First-principles data

Within r2SCAN with semicore states, an In atom (bonded to 6 O at 2.07 to 2.30 Å) in a-InGaZnO₄ (cooling rate 3 K/ps) (quenched sample no. 7, free of defects) (remark: such values missed their lab check, which had only other elements; a learned potential made the glass) is found to have a quadrupole coupling C_Q of ¹¹⁵In of -164 MHz. An In atom (bonded to 5 O; 2.98 Å from the defect) at an O vacancy holding one H (charge +1; as H on metal; the missing O was bonded to 1 Ga and 2 Zn; nearest metals Ga at 1.9 Å, Zn at 2.0 Å, Zn at 2.3 Å, In at 3.0 Å and Ga at 3.4 Å) in amorphous oxide with a metal composition of In:Ga:Zn = 5:1:3 was studied in LAK on r2SCAN geometries (remark: such values missed their lab check, which had only other elements; a learned potential made the glass), where its quadrupole coupling C_Q of ¹¹⁵In equals 268 MHz. An In atom (bonded to 5 O at 2.09 to 2.18 Å) in amorphous oxide with a metal composition of In:Ga:Zn = 4:2:3 (quenched sample no. 1, free of defects) was studied in r2SCAN with semicore states (remark: such values missed their lab check, which had only other elements; a learned potential made the glass), where its quadrupole coupling C_Q of ¹¹⁵In equals 228 MHz. Within r²SCAN, an In atom (bonded to 5 O; 3.37 Å from the defect) at an O vacancy holding one H (charge -1; as H on metal; the missing O was bonded to 2 In and 1 Zn; nearest metals Ga at 1.1 Å, Zn at 1.8 Å, Zn at 2.0 Å, In at 3.3 Å and Zn at 3.4 Å) in amorphous oxide with a metal composition of In:Ga:Zn = 3:1:1 (remark: such values missed their lab check, which had only other elements; a learned potential made the glass; it may ionize in a larger cell; metals trap two of the electrons, and in HSE06 such forms are almost never as stable as charge +1) is found to have a quadrupole coupling C_Q of ¹¹⁵In of 222 MHz and a field-gradient asymmetry η of 0.72. An In atom (bonded to 5 O; 3.68 Å from the defect) at interstitial H (charge -1; as H on metal; nearest metals In at 1.8 Å, In at 2.0 Å, Ga at 3.2 Å, In at 3.3 Å and Zn at 3.5 Å) in amorphous oxide with a metal composition of In:Ga:Zn = 10:1:1 was studied in LAK on r2SCAN geometries (remark: such values missed their lab check, which had only other elements; a learned potential made the glass; usually not the lowest form at this charge), where its quadrupole coupling C_Q of ¹¹⁵In equals -161 MHz. Within r²SCAN, an In atom (bonded to 5 O and 1 H; to 5 O without the defect; 2.04 Å from the defect) at interstitial H (charge -1; as H on metal; nearest metals In at 1.9 Å, Zn at 2.0 Å, In at 2.0 Å, Ga at 3.2 Å and In at 3.5 Å) in amorphous In-Ga-Zn oxide (In:Ga:Zn = 4:1:1) (remark: such values missed their lab check, which had only other elements; a learned potential made the glass; usually not the lowest form at this charge) is found to have a quadrupole coupling C_Q of ¹¹⁵In of 120 MHz and a field-gradient asymmetry η of 0.38. An In atom (bonded to 6 O; 3.04 Å from the defect) at interstitial H (charge -1; as a hydroxyl; nearest metals Ga at 2.4 Å, In at 2.5 Å, In at 2.6 Å, Zn at 2.7 Å and In at 3.0 Å) in amorphous oxide with a metal composition of In:Ga:Zn = 2:1:1 was studied in HSE06 on r2SCAN geometries (remark: such values missed their lab check, which had only other elements; a learned potential made the glass; it may ionize in a larger cell; metals trap two of the electrons, and in HSE06 such forms are almost never as stable as charge +1), where its quadrupole coupling C_Q of ¹¹⁵In equals 202 MHz. An In atom (bonded to 6 O at 2.09 to 2.39 Å) in amorphous oxide with a metal composition of In:Ga:Zn = 2:1:3 (quenched sample no. 1, free of defects) was studied in LAK on r2SCAN geometries (remark: such values missed their lab check, which had only other elements; a learned potential made the glass), where its quadrupole coupling C_Q of ¹¹⁵In equals 109 MHz. An In atom (bonded to 5 O; 3.78 Å from the defect) at an O vacancy holding one H (charge -1; as H on metal; the missing O was bonded to 2 In and 1 Ga; nearest metals In at 1.4 Å, In at 1.8 Å, Ga at 2.3 Å, Zn at 3.4 Å and Zn at 3.4 Å) in amorphous oxide with a metal composition of In:Ga:Zn = 1:3:2 was studied in r²SCAN (remark: such values missed their lab check, which had only other elements; a learned potential made the glass; metals trap two of the electrons, and in HSE06 such forms are almost never as stable as charge +1), where its quadrupole coupling C_Q of ¹¹⁵In equals 224 MHz and its field-gradient asymmetry η equals 0.25. An In atom (bonded to 5 O; to 6 O without the defect; 2.71 Å from the defect) at interstitial H (charge -1; as a hydroxyl; nearest metals In at 2.6 Å, In at 2.7 Å, In at 2.8 Å, In at 2.8 Å and In at 3.1 Å) in amorphous In₂O₃ (a-In₂O₃) was studied in r²SCAN (remark: such values missed their lab check, which had only other elements; a learned potential made the glass; it may ionize in a larger cell; metals trap two of the electrons, and in HSE06 such forms are almost never as stable as charge +1; includes a lasting rearrangement of the glass), where its quadrupole coupling C_Q of ¹¹⁵In equals 357 MHz and its field-gradient asymmetry η equals 0.71. An In atom (bonded to 5 O; to 6 O without the defect; 2.38 Å from the defect) at an O vacancy (charge +2; the missing O was bonded to 2 In and 1 Zn; nearest metals Zn at 2.1 Å, In at 2.4 Å, In at 2.4 Å, Zn at 3.0 Å and In at 3.3 Å) in amorphous oxide with a metal composition of In:Ga:Zn = 5:1:6 was studied in r²SCAN (remark: such values missed their lab check, which had only other elements; a learned potential made the glass; includes a lasting rearrangement of the glass), where its quadrupole coupling C_Q of ¹¹⁵In equals -287 MHz and its field-gradient asymmetry η equals 0.61. Within r²SCAN, an In atom (bonded to 6 O; 2.80 Å from the defect) at interstitial H (charge +1; as a hydroxyl; nearest metals Zn at 2.3 Å, In at 2.6 Å, In at 2.7 Å, In at 2.8 Å and In at 2.8 Å) in amorphous In-Zn oxide (In:Zn = 2:1) (remark: such values missed their lab check, which had only other elements; a learned potential made the glass) is found to have a quadrupole coupling C_Q of ¹¹⁵In of 201 MHz and a field-gradient asymmetry η of 0.89. Within HSE06 on r2SCAN geometries, an In atom (bonded to 6 O at 2.12 to 2.25 Å) in amorphous In-Ga-Zn oxide (In:Ga:Zn = 3:1:2) (defect-free, quenched sample 5) (remark: such values missed their lab check, which had only other elements; a learned potential made the glass) is found to have a quadrupole coupling C_Q of ¹¹⁵In of -183 MHz. An In atom (bonded to 6 O at 2.07 to 2.54 Å) in a-In-Ga-O (cation ratio In:Ga = 3:1) (quenched sample no. 1, free of defects) was studied in r2SCAN with semicore states (remark: such values missed their lab check, which had only other elements; a learned potential made the glass; the sign means little, as η is near 1), where its quadrupole coupling C_Q of ¹¹⁵In equals -216 MHz. An In atom (bonded to 5 O; 2.86 Å from the defect) at interstitial H (charge +1; as a hydroxyl; nearest metals Zn at 2.4 Å, In at 2.5 Å, Zn at 2.6 Å, In at 2.6 Å and In at 2.7 Å) in amorphous In-Zn oxide (In:Zn = 1:1) was studied in HSE06 on r2SCAN geometries (remark: such values missed their lab check, which had only other elements; a learned potential made the glass), where its quadrupole coupling C_Q of ¹¹⁵In equals 107 MHz. Within HSE06 on r2SCAN geometries, an In atom (bonded to 5 O; to 6 O without the defect; 2.43 Å from the defect) at an O vacancy (charge +2; the missing O was bonded to 1 In and 2 Ga; nearest metals Ga at 2.3 Å, Ga at 2.4 Å, In at 2.4 Å, Ga at 3.1 Å and Ga at 3.1 Å) in a-In-Ga-O (cation ratio In:Ga = 2:1) (remark: such values missed their lab check, which had only other elements; a learned potential made the glass; the structure isn't a minimum in HSE06; includes a lasting rearrangement of the glass) is found to have a quadrupole coupling C_Q of ¹¹⁵In of 232 MHz.